- CrCdO$_3$ (space group P-1, #2): r2SCAN+U conduction-band density-of-states effective mass 3.9 m_0, effective density of states in the conduction band at 300 K 1.9e+20 per cm³, energy difference from the first conduction band to the next with the same spin 0.14 eV, opposite-spin CB edge relative to the overall CB minimum 1.55 eV, hole effective mass m$_h$* 2.0 m_0, valence band DOS mass 1.5 m_0
- YInO3 (space group P63cm): r2SCAN conduction-band density-of-states effective mass 0.40 m_0, effective density of states in the conduction band at 300 K 6.4e+18 per cm³, energy separation between the two lowest conduction bands 0.86 eV, hole effective mass m$_h$* 2.5 m_0, valence band DOS mass 7.7 m_0, effective density of states in the valence band at 300 K 5.4e+20 per cm³
- TiNaCsF$_6$ (space group Pbcm, #57): r2SCAN conduction-band density-of-states effective mass 39 m_0, effective density of states in the conduction band at 300 K 6e+21 per cm³, energy separation between the two lowest conduction bands 0.00 eV, hole effective mass m$_h$* 14 m_0, valence band DOS mass 15 m_0, effective density of states in the valence band at 300 K 1.4e+21 per cm³
- Mn2AtCl3 (space group P-3m1): r2SCAN+U+rVV10 conduction-band density-of-states effective mass 2.0 m_0, effective density of states in the conduction band at 300 K 6.9e+19 per cm³, energy difference from the first conduction band to the next with the same spin 0.14 eV, hole effective mass m$_h$* 1.6 m_0, valence band DOS mass 3.1 m_0, effective density of states in the valence band at 300 K 1.4e+20 per cm³
- Na3MoO4F (space group Pnma): r2SCAN conduction-band density-of-states effective mass 13 m_0, effective density of states in the conduction band at 300 K 1.2e+21 per cm³, energy separation between the two lowest conduction bands 0.00 eV, hole effective mass m$_h$* 5.4 m_0, valence band DOS mass 9.1 m_0, effective density of states in the valence band at 300 K 6.8e+20 per cm³
- K2VSeS2 (space group P-1): r2SCAN+rVV10 conduction-band density-of-states effective mass 2.4 m_0, effective density of states in the conduction band at 300 K 9.6e+19 per cm³, energy separation between the two lowest conduction bands 0.47 eV, hole effective mass m$_h$* 4.4 m_0, valence band DOS mass 8.4 m_0, effective density of states in the valence band at 300 K 6.1e+20 per cm³
- PuRb$_2$O$_4$ (space group I4/mmm, #139): r2SCAN conduction-band density-of-states effective mass 9.8 m_0, effective density of states in the conduction band at 300 K 7.7e+20 per cm³, energy difference from the first conduction band to the next with the same spin 0.00 eV, hole effective mass m$_h$* 12 m_0, valence band DOS mass 13 m_0, effective density of states in the valence band at 300 K 1.2e+21 per cm³
- C$_{14}$H$_{18}$Cl$_4$MoN$_2$ (space group C2/m, #12): r2SCAN+rVV10 conduction-band density-of-states effective mass 4.4 m_0, effective density of states in the conduction band at 300 K 2.3e+20 per cm³, energy difference from the first conduction band to the next with the same spin 2.27 eV, opposite-spin CB edge relative to the overall CB minimum 0.82 eV, hole effective mass m$_h$* 5.9 m_0, valence band DOS mass 5.6 m_0
- C$_{16}$H$_6$Cu$_2$N$_{16}$ (space group P2$_1$/c, #14): r2SCAN+rVV10 conduction-band density-of-states effective mass 25 m_0, effective density of states in the conduction band at 300 K 3.1e+21 per cm³, energy difference from the first conduction band to the next with the same spin 0.00 eV, hole effective mass m$_h$* 30 m_0, valence band DOS mass 11 m_0, effective density of states in the valence band at 300 K 9.2e+20 per cm³
- Tl$_2$RbCsCl$_8$ (space group I-4, #82): r2SCAN+rVV10 conduction-band density-of-states effective mass 0.84 m_0, effective density of states in the conduction band at 300 K 1.9e+19 per cm³, energy separation between the two lowest conduction bands 0.54 eV, hole effective mass m$_h$* 13 m_0, valence band DOS mass 18 m_0, effective density of states in the valence band at 300 K 1.9e+21 per cm³
- Ba$_2$EuCmO$_6$ (space group Fm-3m, #225): r2SCAN conduction-band density-of-states effective mass 5.8 m_0, effective density of states in the conduction band at 300 K 3.5e+20 per cm³, energy difference from the first conduction band to the next with the same spin 0.01 eV, opposite-spin CB edge relative to the overall CB minimum 2.46 eV, hole effective mass m$_h$* 0.96 m_0, valence band DOS mass 4.1 m_0
- Pu$_3$CdK$_2$O$_{12}$ (space group P2/c, #13): r2SCAN conduction-band density-of-states effective mass 6.2 m_0, effective density of states in the conduction band at 300 K 3.9e+20 per cm³, energy difference from the first conduction band to the next with the same spin 0.00 eV, opposite-spin CB edge relative to the overall CB minimum 0.19 eV, hole effective mass m$_h$* 46 m_0, valence band DOS mass 13 m_0
- Ag$_2$TlNaTe$_2$ (space group P-3m1, #164): r2SCAN+rVV10 conduction-band density-of-states effective mass 0.14 m_0, effective density of states in the conduction band at 300 K 1.3e+18 per cm³, energy separation between the two lowest conduction bands 1.19 eV, hole effective mass m$_h$* 0.51 m_0, valence band DOS mass 2.0 m_0, effective density of states in the valence band at 300 K 7.1e+19 per cm³
- Ga$_4$Se$_3$ (space group Pnnm, #58): r2SCAN conduction-band density-of-states effective mass 0.23 m_0, effective density of states in the conduction band at 300 K 2.8e+18 per cm³, energy separation between the two lowest conduction bands 0.25 eV, hole effective mass m$_h$* 0.44 m_0, valence band DOS mass 0.74 m_0, effective density of states in the valence band at 300 K 1.6e+19 per cm³
- digallium trisulfide (Ga$_2$S$_3$) (space group Cm, #8): r2SCAN+rVV10 conduction-band density-of-states effective mass 0.39 m_0, effective density of states in the conduction band at 300 K 6.2e+18 per cm³, energy separation between the two lowest conduction bands 0.22 eV, hole effective mass m$_h$* 1.2 m_0, valence band DOS mass 3.9 m_0, effective density of states in the valence band at 300 K 2e+20 per cm³
- Cu$_3$SbP$_4$O$_{16}$ (space group Pm, #6): r2SCAN conduction-band density-of-states effective mass 5.0 m_0, effective density of states in the conduction band at 300 K 2.8e+20 per cm³, energy difference from the first conduction band to the next with the same spin 0.56 eV, hole effective mass m$_h$* 4.5 m_0, valence band DOS mass 6.0 m_0, effective density of states in the valence band at 300 K 3.7e+20 per cm³